Calculated properties

Calculations on TaSnPtS₆ (Cm) with HSE yield a density of states within about 0.2 eV of the Fermi level of 0.303 states/eV per atom. With GGA-PBEsol, we obtain for Hf₂Zr₂CN(1 0 0) (Cmmm) (slab thickness = 7.5 Å) a density of states within about 0.2 eV of the Fermi level of 0.833 states/eV per atom. Calculations on the (010) surface of Ca3PdNi (P21/m) (6.2 Å film) with optPBE-vdW yield a density of states within about 0.2 eV of the Fermi level of 0.450 states/eV per atom. With r2SCAN+D3(BJ), we obtain for the (11-20) surface of Sc2N (P63mc) (8.0 Å film) a density of states within about 0.2 eV of the Fermi level of 0.896 states/eV per atom. With GGA-PBEsol, we obtain for PtPdNi₂ (R3m) a density of states within about 0.2 eV of the Fermi level of 1.602 states/eV per atom, a mean Fermi velocity of 2.427 10⁵ m/s, a spin polarisation near the Fermi level of -73.84 %, a shear modulus (Hill average) of 87.79 GPa, a Young's modulus (Hill average) of 233.6 GPa and an elastic constant C11 of 368.0 GPa. With DFT-LDA, we obtain for Sc₃AgAl₃Ge₂(101̄0) (P6̄2m) (slab thickness = 5.8 Å) a density of states within about 0.2 eV of the Fermi level of 0.330 states/eV per atom. With BEEF-vdW, we obtain for the (001) surface of TaMo2Si6 (C2/m) (9.0 Å film) a density of states within about 0.2 eV of the Fermi level of 0.535 states/eV per atom. Calculations on a slab model of the (101̄0) surface of Ca₂Pd₄InSn (around 8 angstroms thick, outermost calcium swapped out for magnesium) with GGA-PBEsol yield a density of states within about 0.2 eV of the Fermi level of 0.452 states/eV per atom. With HSE, we obtain for Y₆C₂NTe₃(0 1 0) (C2/m) (slab thickness = 5.6 Å) a density of states within about 0.2 eV of the Fermi level of 0.392 states/eV per atom. With vdW-DF3-opt1, we obtain for Ta₂Mo (P3̄m1) a density of states within about 0.2 eV of the Fermi level of 0.984 states/eV per atom. With HSE, we obtain for Pt₂NiCu₉(0001) (P3̄m1) (slab thickness = 12.5 Å) a density of states within about 0.2 eV of the Fermi level of 0.223 states/eV per atom. Calculations on BaRh₂Zn₂(1 0 0) (I4/mmm) (slab thickness = 4.5 Å) with r2SCAN+SOC (remark: doubtful) yield a density of states within about 0.2 eV of the Fermi level of 0.802 states/eV per atom. Calculations on Zr₂Ni₂Au(1 0 0) (P4/mbm) (slab thickness = 10.4 Å) with GGA-PBEsol yield a density of states within about 0.2 eV of the Fermi level of 0.711 states/eV per atom. Calculations on CrFeSb₄(1 1 0) (P2/m) (slab thickness = 8.3 Å) with r²SCAN yield a density of states within about 0.2 eV of the Fermi level of 0.266 states/eV per atom, a spin polarisation near the Fermi level of 7.71 % and a largest spin moment on one atom of 3.638 μB. Calculations on WSnS₂Se₂ (Cm) with r2SCAN-L yield a density of states within about 0.2 eV of the Fermi level of 0.329 states/eV per atom. Calculations on the (10-10) surface of Mg6MnGa2 (P-62m) (20.8 Å film) with GGA-PBEsol (remark: not the ground state) yield a density of states within about 0.2 eV of the Fermi level of 0.630 states/eV per atom, a spin polarisation near the Fermi level of -40.41 % and a largest spin moment on one atom of 3.403 μB. With SCAN+rVV10, we obtain for Ca₅Ga(1 0 1) (P4/mmm) (slab thickness = 10.9 Å) a density of states within about 0.2 eV of the Fermi level of 1.010 states/eV per atom. Calculations on Ru₃GeSi₂(1 1 0) (P4/mmm) (slab thickness = 6.2 Å) with r²SCAN yield a density of states within about 0.2 eV of the Fermi level of 0.577 states/eV per atom. With DFT-LDA, we obtain for HfRuNiSi₂(1 0 0) (I4̄m2) (slab thickness = 5.7 Å) a density of states within about 0.2 eV of the Fermi level of 0.775 states/eV per atom. Calculations on the (110) surface of MoCr (Pm-3m) (8.4 Å film) with MS-PBEl yield a density of states within about 0.2 eV of the Fermi level of 1.010 states/eV per atom. With DFT-LDA, we obtain for ZrNi₃Ge₂(101̄0) (P6₃/mmc) (slab thickness = 6.8 Å) a density of states within about 0.2 eV of the Fermi level of 0.657 states/eV per atom. With r2SCAN+rVV10, we obtain for TaMoNiAl(1 1 0) (F4̄3m) (slab thickness = 6.5 Å) a density of states within about 0.2 eV of the Fermi level of 0.962 states/eV per atom. Calculations on a slab model of the (110) surface of Nb₄Mo (roughly 10 Å in thickness, a {310} face of the cubic parent, outermost niobium substituted with tantalum) with GGA-PBEsol yield a density of states within about 0.2 eV of the Fermi level of 1.041 states/eV per atom. With HISS, we obtain for the (100) surface of Y2ScGe2 (P4/mbm) (7.3 Å film) a density of states within about 0.2 eV of the Fermi level of 1.043 states/eV per atom. Calculations on CaLaPdAu (F-43m) with HSE yield a density of states within about 0.2 eV of the Fermi level of 0.507 states/eV per atom and a mean Fermi velocity of 6.704 10⁵ m/s. With MGGAC, we obtain for the (010) surface of Ca2YAu2AgIn3 (Amm2) (13.5 Å film) (remark: doubtful) a density of states within about 0.2 eV of the Fermi level of 0.583 states/eV per atom. Calculations on FePt5 (P4/mmm) with SCAN+rVV10 yield a density of states within about 0.2 eV of the Fermi level of 1.187 states/eV per atom, a spin polarisation near the Fermi level of -0.70 % and a largest spin moment on one atom of 3.284 μB. Calculations on RuPtNi₂(1 1 0) (P4/mmm) (slab thickness = 5.6 Å) with r²SCAN (remark: doubtful) yield a density of states within about 0.2 eV of the Fermi level of 1.341 states/eV per atom. With LDA (VWN), we obtain for hexagonal close-packed Sn(101̄1) (slab thickness = 10.2 Å) a density of states within about 0.2 eV of the Fermi level of 0.632 states/eV per atom. With optB86b-vdW, we obtain for ScGe₂(1 0 0) (Cmcm) (slab thickness = 5.8 Å) a density of states within about 0.2 eV of the Fermi level of 0.797 states/eV per atom. Calculations on a slab model of the (110) surface of ZrAu₂ (around 10 angstroms thick, outermost gold swapped out for cadmium) with vdW-DF-cx yield a density of states within about 0.2 eV of the Fermi level of 0.867 states/eV per atom. With v2-sregTM, we obtain for Pt₃Ag(112̄0) (R3̄m) (slab thickness = 5.5 Å) a density of states within about 0.2 eV of the Fermi level of 1.405 states/eV per atom.